Computed values

When antiperovskite InNSc₃ (210) (space group Pm3̄m) is calculated with r2SCAN+rVV10, the specific surface energy is 2.04 J m⁻².

We ran r2SCAN+rVV10 on the (101) surface of Cd3(BO3)2 (space group P-1) and found that its specific surface energy is 0.84 J m⁻².

We ran DFT (r2SCAN) on BiLaSn (130) (space group Cmcm) and found that its adsorption energy of intact H₂ (r²SCAN) is -0.22 eV.

When HgPbS (space group P2₁/m) is calculated with r2SCANh, the calculated direct band gap is 1.65 eV, the bandgap calculated with spin–orbit coupling (SOC) is 1.08 eV, the ρ_calc is 7.92 g cm⁻³ and the energy above the convex hull of competing phases is 118 meV per atom.

We ran DFT (r2SCAN) on HfNi₂Rh (space group P4/mmm) and found that its maximum local moment m_max is 0.37 Bohr magnetons, its spontaneous magnetization is 0.15 T, its absolute value of the spin polarization at EF is 67 % and its FM stabilisation energy against the most favourable competing order is 17 meV per magnetic atom.

When BeN₄Si₂Zn (010) (space group Pc) is calculated with r2SCAN+rVV10, the VBM depth below vacuum is 5.84 eV.

We ran DFT-PBEsol on Cd₇Hg₈O₁₆Pd (space group C2/m) (remark: the magnetic order is undecided) and found that its maximum local moment m_max is 0.23 Bohr magnetons, its spontaneous magnetization is 0.01 T, its absolute value of the spin polarization at EF is 54 % and its FM stabilisation energy against the most favourable competing order is 0.0 meV per magnetic atom.

We ran DFT (r2SCAN) on the point defect Hᵢ in Si₃Y₄ (space group I4̄3d) and found that its binding energy Eb of one inserted H atom is -0.02 eV, its lattice volume expansion due to a single hydrogen interstitial is 2.4 Å3 and its M_tot(host cell + one H atom) − M_tot(host cell) is 0.00 Bohr magnetons.

We ran r2SCAN+rVV10 on Co₂TaTe₂ (space group Pnma) and found that its net magnetization is 0.00 μB per atom.

We ran DFT (r2SCAN) on interstitial Ge in Ca2ScO3 (space group Immm) and found that its lattice volume expansion due to a single germanium interstitial is 46.4 Å3 and its M_tot(host cell + one Ge atom) − M_tot(host cell) is 0.00 Bohr magnetons.

We ran DFT (r2SCAN) on Cd₃MgS₄ (space group P4̄3m) and found that its calculated direct band gap is 2.11 eV.

When HoInTl (space group Cmmm) is calculated with DFT (r2SCAN) (remark: 4f moments left out), the net magnetization is 0.00 μB per atom.

We ran DFT (r2SCAN) on the (100) surface of Bi5Ga2O12 (space group C2/m) (remark: on (100), nearest to O) and found that its dissociation barrier of adsorbed CH₄ (r2SCAN) is 1.42 eV, its r2SCAN E_act for surface dissociation of CH₄ (gas-phase initial state) is 1.295 eV and its TS energy for CH₄ bond scission calculated with the r2SCAN meta-GGA is 1.30 eV.

When fergusonite LaNbO₄ (010) is calculated with HSE06, as a correction to r2SCAN, the EA (HSE06) is 2.54 eV and the HSE06 ionization potential is 7.87 eV.

When CuHfLiSe₃ (space group Pnma) is calculated with DFT (r2SCAN), the enthalpy of formation is -1.19 eV/atom.

When the (001) surface of SrRu2B2 (space group I4/mmm) is calculated with DFT (r2SCAN), the work function φ is 1.81 eV.